First-principles data

LAK on r²SCAN geometries run on a-InZnO (In:Zn = 1:1), O atom (bonded to 3 In; 3.30 Å from the defect) at an O vacancy with one H 2.0 Å away (charge -1; as H on metal; the missing O was bonded to 3 In and 1 Zn; the metals nearest to the vacant site are Zn at 1.5 Å, In at 2.0 Å, In at 2.3 Å, In at 2.8 Å and In at 3.0 Å) (remark: such values missed their lab check; a learned potential made the glass; it may ionize in a larger cell; metals trap two of the electrons, and in HSE06 such forms are almost never as stable as charge +1) finished: ¹⁷O QCC (C_Q) = 5.39 MHz
HSE06 on r²SCAN geometries run on amorphous indium gallium zinc oxide with an atomic ratio of In:Ga:Zn = 1:1:4, O atom (bonded to 1 In, 1 Ga and 2 Zn; 2.82 Å from the defect) at an O vacancy with one H 2.1 Å away (charge -1; as H on metal; the missing O was bonded to 1 Ga and 2 Zn; the metals nearest to the vacant site are Ga at 1.5 Å, Zn at 1.6 Å, Zn at 1.9 Å, Ga at 3.3 Å and Zn at 3.4 Å) (remark: such values missed their lab check; a learned potential made the glass; it may ionize in a larger cell; metals trap two of the electrons, and in HSE06 such forms are almost never as stable as charge +1) finished: ¹⁷O QCC (C_Q) = 3.42 MHz
r²SCAN run on amorphous indium gallium zinc oxide with an atomic ratio of In:Ga:Zn = 2:1:3, O atom (bonded to 2 In, 1 Ga and 1 Zn; 2.83 Å from the defect) at an O vacancy holding one H (charge +1; as H on metal; the missing O was bonded to 3 In; nearest metals In at 2.1 Å, In at 2.2 Å, In at 2.6 Å, Ga at 2.7 Å and Ga at 3.2 Å) (remark: such values missed their lab check; a learned potential made the glass; the sign means little, as η is near 1) finished: ¹⁷O QCC (C_Q) = -1.47 MHz, asymmetry parameter of the nuclear quadrupole interaction = 0.96
HSE06 on r²SCAN geometries run on amorphous indium gallium zinc oxide with an atomic ratio of In:Ga:Zn = 3:1:1, O atom (bonded to 1 In and 2 Ga; 3.13 Å from the defect) at an O vacancy holding two H (charge +2; as one H on metal and a hydroxyl; the missing O was bonded to 1 In and 2 Ga; nearest metals Ga at 1.9 Å, Ga at 2.2 Å, In at 2.8 Å, In at 3.4 Å and In at 3.5 Å) (remark: such values missed their lab check; a learned potential made the glass) finished: ¹⁷O QCC (C_Q) = 5.82 MHz
LAK on r²SCAN geometries run on amorphous indium gallium zinc oxide with an atomic ratio of In:Ga:Zn = 5:1:6, O atom (bonded to 1 In and 2 Zn; to 2 In and 2 Zn without the defect; 3.64 Å from the defect) at an O vacancy holding two H (charge +2; as one H on metal and a hydroxyl; the missing O was bonded to 1 In and 2 Zn; nearest metals Zn at 1.9 Å, Zn at 2.0 Å, In at 2.2 Å, Zn at 2.7 Å and Zn at 3.1 Å) (remark: such values missed their lab check; a learned potential made the glass) finished: ¹⁷O QCC (C_Q) = 5.62 MHz
LAK on r²SCAN geometries run on amorphous In-Zn oxide (In:Zn = 5:1), O atom (bonded to 2 In and 1 Zn at 1.92 to 2.20 Å), defect-free, quenched sample 3 (remark: such values missed their lab check; a learned potential made the glass) finished: ¹⁷O QCC (C_Q) = 2.59 MHz
HSE06 on r²SCAN geometries run on a-InGaO (In:Ga = 1:2), O atom (bonded to 3 Ga; 2.57 Å from the defect) at interstitial H (charge -1; as H on metal; nearest metals Ga at 1.8 Å, In at 2.0 Å, In at 2.1 Å, Ga at 3.0 Å and Ga at 3.6 Å) (remark: such values missed their lab check; a learned potential made the glass; usually not the lowest form at this charge) finished: ¹⁷O QCC (C_Q) = 5.09 MHz
LAK on r²SCAN geometries run on amorphous indium gallium zinc oxide with an atomic ratio of In:Ga:Zn = 3:2:1, O atom (bonded to 3 In; 3.12 Å from the defect) at an O vacancy holding one H (charge +1; as H on metal; the missing O was bonded to 2 In and 2 Ga; nearest metals Ga at 1.8 Å, Ga at 2.1 Å, In at 2.5 Å, In at 2.6 Å and In at 3.6 Å) (remark: such values missed their lab check; a learned potential made the glass) finished: ¹⁷O QCC (C_Q) = 6.04 MHz
LAK on r²SCAN geometries run on amorphous Ga-Zn oxide (Ga:Zn = 1:1), O atom (bonded to 2 Ga and 1 Zn; 3.31 Å from the defect) at an O vacancy (charge +2; the missing O was bonded to 2 Ga and 1 Zn; nearest metals Ga at 2.0 Å, Ga at 2.1 Å, Zn at 2.5 Å, Ga at 3.3 Å and Ga at 3.4 Å) (remark: such values missed their lab check; a learned potential made the glass) finished: ¹⁷O QCC (C_Q) = 4.64 MHz
HSE06 on r²SCAN geometries run on a-GaZnO (Ga:Zn = 2:1), O atom (bonded to 2 Ga and 1 Zn; 2.74 Å from the defect) at an O vacancy with one H 3.5 Å away (charge -1; as H on metal; the missing O was bonded to 2 Ga and 1 Zn; the metals nearest to the vacant site are Ga at 1.3 Å, Ga at 1.8 Å, Zn at 2.1 Å, Ga at 3.2 Å and Ga at 3.5 Å) (remark: such values missed their lab check; a learned potential made the glass; metals trap two of the electrons) finished: ¹⁷O QCC (C_Q) = -3.39 MHz
LAK on r²SCAN geometries run on a-InZnO (In:Zn = 1:3), O atom (bonded to 2 In and 3 Zn; to 2 In and 2 Zn without the defect; 2.76 Å from the defect) at an O vacancy holding one H (charge -1; as H on metal; the missing O was bonded to 1 In and 3 Zn; nearest metals Zn at 1.3 Å, In at 2.0 Å, Zn at 2.1 Å, Zn at 2.3 Å and Zn at 3.1 Å) (remark: such values missed their lab check; a learned potential made the glass; it may ionize in a larger cell; metals trap two of the electrons, and in HSE06 such forms are almost never as stable as charge +1) finished: ¹⁷O QCC (C_Q) = -2.01 MHz
LAK on r²SCAN geometries run on amorphous indium gallium zinc oxide with an atomic ratio of In:Ga:Zn = 4:1:1, O atom (bonded to 1 In, 1 Ga and 1 Zn at 1.83 to 2.12 Å), defect-free, quenched sample 7 (remark: such values missed their lab check; a learned potential made the glass) finished: ¹⁷O QCC (C_Q) = 2.72 MHz
HSE06 on r²SCAN geometries run on amorphous indium gallium zinc oxide with an atomic ratio of In:Ga:Zn = 1:3:6, O atom (bonded to 1 Ga and 3 Zn; 2.92 Å from the defect) at an O vacancy (charge 0; the missing O was bonded to 2 Ga and 1 Zn; nearest metals Ga at 1.5 Å, Ga at 1.6 Å, Zn at 2.4 Å, Ga at 3.3 Å and Zn at 3.5 Å) (remark: such values missed their lab check; a learned potential made the glass) finished: ¹⁷O QCC (C_Q) = 2.95 MHz
HSE06 on r²SCAN geometries run on a-InZnO (In:Zn = 1:5), O atom (bonded to 4 Zn; 3.93 Å from the defect) at interstitial H (charge -1; as a hydroxyl; nearest metals Zn at 2.4 Å, Zn at 2.6 Å, Zn at 2.7 Å, Zn at 2.9 Å and Zn at 3.0 Å) (remark: such values missed their lab check; a learned potential made the glass; it may ionize in a larger cell; metals trap two of the electrons, and in HSE06 such forms are almost never as stable as charge +1) finished: ¹⁷O QCC (C_Q) = -1.90 MHz
LAK on r²SCAN geometries run on a-InGaO (In:Ga = 2:1), O atom (bonded to 2 In and 1 Ga at 1.84 to 2.13 Å), defect-free, quenched sample 7 (remark: such values missed their lab check; a learned potential made the glass) finished: ¹⁷O QCC (C_Q) = 4.01 MHz
LAK on r²SCAN geometries run on amorphous indium gallium zinc oxide with an atomic ratio of In:Ga:Zn = 1:4:1, O atom (bonded to 1 In, 1 Ga and 1 Zn; 3.57 Å from the defect) at interstitial H (charge -1; as a hydroxyl; nearest metals Ga at 2.4 Å, In at 2.7 Å, Ga at 3.0 Å, Ga at 3.3 Å and Ga at 3.4 Å) (remark: such values missed their lab check; a learned potential made the glass; metals trap two of the electrons, and in HSE06 such forms are almost never as stable as charge +1; includes a lasting rearrangement of the glass) finished: ¹⁷O QCC (C_Q) = 4.27 MHz
HSE06 on r²SCAN geometries run on amorphous In-Zn oxide (In:Zn = 2:1), O atom (bonded to 3 In and 1 Zn; 3.14 Å from the defect) at an O vacancy with one H 2.7 Å away (charge -1; as H on metal; the missing O was bonded to 3 In and 1 Zn; the metals nearest to the vacant site are In at 1.5 Å, In at 2.1 Å, Zn at 2.2 Å, In at 2.4 Å and In at 3.7 Å) (remark: such values missed their lab check; a learned potential made the glass; it may ionize in a larger cell; metals trap two of the electrons, and in HSE06 such forms are almost never as stable as charge +1; the sign means little, as η is near 1) finished: ¹⁷O QCC (C_Q) = -2.46 MHz
HSE06 on r²SCAN geometries run on amorphous In-Ga-Zn oxide (In:Ga:Zn = 2:1:1), O atom (bonded to 1 In, 1 Ga and 1 Zn; 3.14 Å from the defect) at interstitial H (charge -1; as H on metal; nearest metals In at 1.8 Å, In at 2.7 Å, Zn at 2.8 Å, Zn at 2.9 Å and Zn at 3.5 Å) (remark: such values missed their lab check; a learned potential made the glass; usually not the lowest form at this charge; the sign means little, as η is near 1) finished: ¹⁷O QCC (C_Q) = -5.24 MHz
LAK on r²SCAN geometries run on a-GaZnO (Ga:Zn = 5:1), O atom (bonded to 2 Ga and 1 Zn; 2.76 Å from the defect) at an O vacancy holding one H (charge +1; as H on metal; the missing O was bonded to 2 Ga and 1 Zn; nearest metals Ga at 1.7 Å, Zn at 2.0 Å, Ga at 2.5 Å, Ga at 2.8 Å and Ga at 3.2 Å) (remark: such values missed their lab check; a learned potential made the glass) finished: ¹⁷O QCC (C_Q) = 6.47 MHz
LAK on r²SCAN geometries run on a-InGaZnO₄, O atom (bonded to 2 Ga and 1 Zn; to 1 In, 1 Ga and 1 Zn without the defect; 2.12 Å from the defect) at an O vacancy holding one H (charge -1; as H on metal; the missing O was bonded to 1 In, 2 Ga and 1 Zn; nearest metals Zn at 1.9 Å, Ga at 1.9 Å, In at 2.5 Å, Ga at 2.9 Å and Ga at 3.1 Å) (remark: such values missed their lab check; a learned potential made the glass; it may ionize in a larger cell; metals trap two of the electrons, and in HSE06 such forms are almost never as stable as charge +1; includes a lasting rearrangement of the glass) finished: ¹⁷O QCC (C_Q) = 4.47 MHz
LAK on r²SCAN geometries run on amorphous indium gallium zinc oxide with an atomic ratio of In:Ga:Zn = 10:1:1, O atom (bonded to 3 In and 1 Zn; 3.24 Å from the defect) at interstitial H (charge -1; as H on metal; nearest metals In at 1.9 Å, In at 2.2 Å, Ga at 2.9 Å, Zn at 2.9 Å and In at 3.1 Å) (remark: such values missed their lab check; a learned potential made the glass; usually not the lowest form at this charge) finished: ¹⁷O QCC (C_Q) = -1.62 MHz
r²SCAN run on amorphous indium gallium zinc oxide with an atomic ratio of In:Ga:Zn = 3:1:2, O atom (neighbours Ga at 1.83 Å (which has 4 O), In at 2.11 Å (5 O), Zn at 2.18 Å (4 O), In at 2.33 Å (6 O); 1.65 Å from the defect) at an O vacancy (charge +2; the missing O was bonded to 1 In, 2 Ga and 1 Zn; nearest metals Zn at 2.2 Å, Ga at 2.3 Å, Ga at 2.4 Å, In at 2.5 Å and Zn at 3.4 Å) (remark: such values missed their lab check; a learned potential made the glass) finished: ¹⁷O QCC (C_Q) = 3.53 MHz, asymmetry parameter of the nuclear quadrupole interaction = 0.54
r²SCAN run on a-Ga₂O₃, O atom (bonded to 3 Ga; 2.84 Å from the defect) at an O vacancy with one H 2.4 Å away (charge -1; as H on metal; the missing O was bonded to 4 Ga; the metals nearest to the vacant site are Ga at 1.2 Å, Ga at 1.5 Å, Ga at 3.2 Å, Ga at 3.4 Å and Ga at 3.4 Å) (remark: such values missed their lab check; a learned potential made the glass; metals trap two of the electrons) finished: ¹⁷O QCC (C_Q) = 5.68 MHz, asymmetry parameter of the nuclear quadrupole interaction = 0.30
r²SCAN with semicore states run on amorphous In-Ga oxide (In:Ga = 1:1), O atom (bonded to 1 In and 2 Ga at 1.86 to 2.03 Å), defect-free, quenched sample 8 (remark: such values missed their lab check; a learned potential made the glass) finished: ¹⁷O QCC (C_Q) = 4.20 MHz